{"compound": "ordered Cd0.5Zn0.5S (1 0 0)", "space_group": "P-4m2", "system": "17.7 Å thick film", "method": "DFT-PBEsol", "E_surf [J m-2]": 0.5}
{"compound": "O7P2Sr2 (1 1 0)", "space_group": "C2/m", "system": "5.7 Å thick film", "method": "vdW-DF-C09", "remark": "doubtful: it includes the strain energy of another functional's geometry", "E_surf [J m-2]": 0.9}
{"compound": "MoNNb (1 0 0)", "space_group": "P4/nmm", "system": "12.3 Å thick film", "method": "r2SCAN+SOC", "remark": "doubtful: it includes the strain energy of another functional's geometry", "E_surf [J m-2]": 3.2}
{"compound": "Al2AsGa2Sb3 (0 1 0)", "space_group": "Cm", "system": "10.7 Å thick film", "method": "DFT-r2SCAN", "E_surf [J m-2]": 0.6}
{"compound": "GeNiRh2 (1 1 0)", "space_group": "Fm-3m", "system": "8.3 Å thick film", "method": "MACE-MPA-0 (machine-learned potential)", "E_surf [J m-2]": 1.6}
{"compound": "YIrSi", "space_group": "Pnma", "system": "(010) surface, 4.2 Å film", "method": "DFT-r2SCAN", "E_surf [J m-2]": 1.6}
{"compound": "AuBiPd2 (1 1 0)", "space_group": "Fm-3m", "system": "7.0 Å thick film", "method": "r2SCAN+SOC", "E_surf [J m-2]": 0.8}
{"compound": "orthorhombic perovskite GaO3Y (1 0 0)", "system": "5.5 Å thick film", "method": "r2SCAN+D3(BJ)-ATM", "E_surf [J m-2]": 1.6}
{"compound": "Pd3V (0001)", "space_group": "P63/mmc", "system": "6.6 Å thick film", "method": "SevenNet-l3i5 (machine-learned potential)", "E_surf [J m-2]": 1.1}
{"compound": "Li2MnTeO6", "space_group": "C2", "system": "(100) surface, 7.1 Å film", "method": "DFT-PBEsol", "E_surf [J m-2]": 1.2}
{"compound": "RuTaV2 (1 1 0)", "space_group": "F-43m", "system": "4.3 Å thick film", "method": "DFT-PBEsol", "E_surf [J m-2]": 2.8}
{"compound": "Nb5Mo4", "space_group": "P-3m1", "system": "(10-10) surface, 7.8 Å film", "method": "DFT (LDA)", "remark": "doubtful: it includes the strain energy of another functional's geometry", "E_surf [J m-2]": 3.2}
{"compound": "fcc Rh (0 0 1)", "system": "13.2 Å thick film", "method": "DFT (LDA)", "remark": "doubtful: it includes the strain energy of another functional's geometry", "E_surf [J m-2]": 3.0}
{"compound": "SSc2 (10-10)", "space_group": "P63/mmc", "system": "8.9 Å thick film", "method": "DFT-r2SCAN", "E_surf [J m-2]": 1.3}
{"compound": "ordered Cs0.5K0.5C (0 1 0)", "space_group": "Pnma", "system": "5.9 Å thick film", "method": "SG4", "remark": "doubtful: it includes the strain energy of another functional's geometry", "E_surf [J m-2]": 0.2}
{"compound": "Au2LaZn2 (1 0 0)", "space_group": "I4/mmm", "system": "6.1 Å thick film", "method": "DFT-HSE06", "remark": "doubtful: it includes the strain energy of another functional's geometry", "E_surf [J m-2]": 1.1}
{"compound": "AuBaNiSn2 (1 0 0)", "space_group": "P4/nmm", "system": "9.4 Å thick film", "method": "HISS+SOC", "remark": "doubtful: it includes the strain energy of another functional's geometry", "E_surf [J m-2]": 0.8}
{"compound": "PdPt2Si4 (10-11)", "space_group": "R-3m", "system": "9.9 Å thick film", "method": "DFT-PBEsol", "E_surf [J m-2]": 1.2}
{"compound": "Pd5V (1 0 0)", "space_group": "Cmmm", "system": "5.8 Å thick film", "method": "optPBE-vdW", "remark": "doubtful: it includes the strain energy of another functional's geometry", "E_surf [J m-2]": 1.8}
{"compound": "SSc (11-20)", "space_group": "P63/mmc", "system": "9.0 Å thick film", "method": "DFT-HSE06", "remark": "doubtful: it includes the strain energy of another functional's geometry", "E_surf [J m-2]": 1.1}
{"compound": "CoNi2Ru (11-20)", "space_group": "R-3m", "system": "6.3 Å thick film", "method": "PET-OMat-S (machine-learned potential)", "E_surf [J m-2]": 2.4}
{"compound": "InMgPt2 (1 0 0)", "space_group": "I4/mmm", "system": "8.3 Å thick film", "method": "r2SCAN+rVV10", "E_surf [J m-2]": 1.5}
{"compound": "In2MgRh3 (10-10)", "space_group": "P-3m1", "system": "15.5 Å thick film", "method": "MACE-MPA-0 (machine-learned potential)", "E_surf [J m-2]": 1.6}
{"compound": "Ca3CuPd (0 1 0)", "space_group": "P21/m", "system": "4.2 Å thick film", "method": "DFT-PBEsol", "E_surf [J m-2]": 0.7}
{"compound": "AlAu (1 0 0)", "space_group": "Pnma", "system": "6.2 Å thick film", "method": "DFT-PBEsol", "E_surf [J m-2]": 1.3}
{"compound": "tetragonal CsO2", "space_group": "I4/mmm", "system": "(001) surface, 14.3 Å film", "method": "CHGNet 0.3.0 (machine-learned potential)", "E_surf [J m-2]": 0.1}
{"compound": "Ca2Cr3O8 (1 1 0)", "space_group": "C2/m", "system": "10.2 Å thick film", "method": "DFT-PBEsol", "E_surf [J m-2]": 0.8}
{"compound": "wolframite-type GaNbO4 (0 0 1)", "system": "12.4 Å thick film", "method": "MACE-MPA-0 (machine-learned potential)", "E_surf [J m-2]": 1.0}
{"compound": "Pd2SnU2 (1 0 0)", "space_group": "P4/mbm", "system": "3.7 Å thick film", "method": "DFT-PBEsol", "E_surf [J m-2]": 1.6}
{"compound": "V2Se3", "space_group": "Cm", "system": "(010) surface, 5.2 Å film", "method": "DFT-PBEsol", "E_surf [J m-2]": 0.4}
{"compound": "Au8Ga2Sb", "space_group": "C2/m", "system": "(110) surface, 11.2 Å film", "method": "DFT-HSE06", "remark": "doubtful: it includes the strain energy of another functional's geometry", "E_surf [J m-2]": 0.5}
{"compound": "Ag7Al3 (1 0 0)", "space_group": "P-1", "system": "7.8 Å thick film", "method": "N12", "remark": "doubtful: it includes the strain energy of another functional's geometry", "E_surf [J m-2]": 1.1}